formula, symmetry, system, method, remark, result
ordered GeSe0.75S0.25, P-1, "selenium-site tin (SnSe), an ordered alloy, on the 2i site with 3 Ge neighbours at a mean 2.57 Å", DD-RSH-CAM, -, "r_min(Sn–Ge), charge state q = +4 2.70 Å; magnitude of the Sn displacement from its lattice site for defect charge +4 1.74 Å; r_min(Sn–Ge), charge state q = +2 2.69 Å; magnitude of the Sn displacement from its lattice site for defect charge +2 0.69 Å; r_min(Sn–Ge), charge state q = 0 2.70 Å; magnitude of the Sn displacement from its lattice site for defect charge 0 0.17 Å"
ordered GeSe0.25S0.75, P-1, "sulfur-site tin (SnS), an ordered alloy, on the 2i site with 3 Ge neighbours at a mean 2.43 Å", DD-RSH-CAM, this charge state isn't settled, "r_min(Sn–Ge), charge state q = -2 2.68 Å; magnitude of the Sn displacement from its lattice site for defect charge -2 0.18 Å"